{"formula": "Cu3SiO4", "sg": "I-42m", "xc": "a test of r²SCAN+U's magnetic order (no splitting calculated)", "remark": "not an altermagnet", "HSE06 mean altermagnetic band splitting [eV]": 0.000}
{"formula": "SrGa2", "sg": "P6/mmm", "xc": "r2SCAN", "density ρ [g/cc]": 4.90, "energy of cohesion [eV/atom]": 3.09, "electronic DOS g(EF) [per eV per atom]": 0.385}
{"formula": "Cr2C", "sg": "Pbcn", "xc": "PBEsol", "formation energy from the elements [eV/atom]": -0.16}
{"formula": "ThCaI6", "sg": "P-31c", "xc": "HSE06", "calculated band-gap energy [eV]": 3.84}
{"formula": "Ti2VO5", "sg": "Cmcm", "xc": "r²SCAN+U", "atomic volume [Å^3/atom]": 11.6}
{"formula": "NaRb2P", "sg": "P63/mmc", "xc": "r²SCAN+rVV10", "atomic volume [Å^3/atom]": 33.1}
{"formula": "CoKN(001) slab", "sg": "P21/c", "xc": "r2SCAN", "surface energy σ [J/m²]": 0.46}
{"formula": "Ca4As2S", "sg": "I-42d", "xc": "HSE06", "calculated Eg^dir [eV]": 2.38, "calculated SOC-corrected band gap [eV]": 2.30}
{"formula": "InSrI3(001) slab", "sg": "Cmcm", "xc": "r²SCAN+rVV10", "surface energy σ [J/m²]": 0.23}
{"formula": "Si2TeS", "sg": "P21/m", "xc": "r²SCAN+rVV10", "atomic volume [Å^3/atom]": 24.7}
{"formula": "Al2Fe6B(11-21) slab", "sg": "P-62m", "xc": "r2SCAN", "surface energy σ [J/m²]": 2.28}
{"formula": "CrIrO4", "sg": "Cmmm", "xc": "r2SCAN", "calculated band-gap energy [eV]": 0.00}